Within RPBE ΔSCF on r2SCAN+rVV10 geometries, a Si atom (in SiH3; bonded to 3 H, and to O of the surface) of the adsorbed product of the step SiH3(NiPr2) → SiH3* + NiPr2* on Mo(110) with half a monolayer of O adsorbed at three-fold hollows in a (2×1) pattern (surface coverage 0.89 nm⁻²) (remark: its lab check passed, but had no case like this; the product may have lower forms) is found to have a Si 2p3/2 core-level binding energy (CLBE, Fermi-level reference, aligned to one measured peak) of 101.37 eV.

A Si atom (bonded to 3 C and Cl) of intact adsorbed SiMe3Cl on fluorinated monoclinic HfO2(001) with 7.6 × 10¹⁴ bridging F atoms/cm² (surface coverage 0.95 nm⁻²) was studied in r2SCAN ΔSCF on r2SCAN+rVV10 geometries (remark: its lab check passed, but had no case like this; one of several forms of this termination; the surface is metastable, as it has a lower form; at best metastable, as a reacted form is lower), where its Si 2p3/2 core ionization energy (relative to the vacuum level of the surface with no adsorbate, calibrated using one experimental peak) equals 107.16 eV.

Within r2SCAN ΔSCF on r2SCAN+rVV10 geometries, a Si atom (in C6H18Cl2GeSbSi2; bonded to 3 C and Sb; one of 2 alike) of the adsorbed product of the step O-GeCl3* + Sb(SiMe3)3 → O-GeCl2(Sb(SiMe3)2)* + SiMe3Cl (earlier: GeCl4 binds at O-H and loses Cl as HCl) on (101) face of alpha-cristobalite SiO2 carrying 4.9 hydroxyls per square nanometre as single silanols (surface coverage 0.61 nm⁻²) (remark: its lab check passed, but had no case like this; the product may have lower forms; less sure, as electrons probably drifted into a level that the hole pulls down) is found to have a Si 2p3/2 core ionization energy (relative to the vacuum level of the surface with no adsorbate, calibrated using one experimental peak) of 105.66 eV, a Si 2p3/2 BE shift from the substrate signal of -2.98 eV and a core-hole screening contribution to the Si 2p3/2 BE shift relative to the substrate signal of -1.12 eV.

Within RPBE ΔSCF on r2SCAN+rVV10 geometries, a surface Si atom (bonded to H, Si and 4 Ti; level with the adsorbate-free surface's top heavy atom) beside reacted H2Se (split into HSe (on Si and Ti) and H (on Si and Ti)) on bare (001) surface of C54-TiSi2 (surface coverage 0.64 nm⁻²) (remark: its lab check passed, but had no case like this; the thin slab distorts; the surface is metastable, as it has a lower form; other products may be lower) is found to have a Si 2p3/2 core-level binding energy (CLBE, Fermi-level reference, aligned to one measured peak) of 99.56 eV and a Si 2p3/2 BE shift from the substrate signal of 0.48 eV.